formula, symmetry, functional, calculated Eg (direct) [eV]
AgMgF4, P2/m, DFT-r2SCAN, 0.36